Simulation summary

Ta2SrBa3O9 (P-3m1), point defect v_O^{×} (6-fold site), supercell size: 30 atoms, reference: pure elements; GGA-PBE (remark: doubtful: it includes the strain energy of another functional's geometry); E_form 6.26 eV
magnesium chromite (I41/amd), point defect v_Mg^{×}, supercell size: 28 atoms, reference: pure elements; r²SCAN; E_form 7.08 eV
CdMg2PI2Cl (P4/mmm), point defect P_I^{×}, supercell size: 28 atoms, reference: pure elements; MACE-MPA-0 (machine-learned potential); E_form 1.99 eV
Al2GaScP4 (P4/mmm), point defect Ga_Sc^{×}, 32-atom supercell at +3% equibiaxial strain parallel to (001), pure elements as reservoirs; MACE-MPA-0 (machine-learned potential); E_form 2.83 eV
Ge2SnSiO8 (Immm), point defect v_O^{×} (next to 2 Ge and 1 Sn), supercell size: 36 atoms, reference: pure elements; r²SCAN (remark: doubtful: it includes the strain energy of another functional's geometry); E_form 4.36 eV
KCsH2F4 (I422), point defect K_Cs^{×}, 32-atom supercell at -1.5% equibiaxial strain parallel to (001), pure elements as reservoirs; GGA-PBEsol; E_form -0.17 eV
GaTlZnO4 (R3m), point defect Tl_Ga^{×}, supercell size: 28 atoms, reference: pure elements; RPBE; E_form 3.57 eV
ordered AlP0.5Sb0.5 (P-4m2), point defect Sb_P^{×}, supercell size: 32 atoms, reference: pure elements; GGA-PBE; E_form 0.75 eV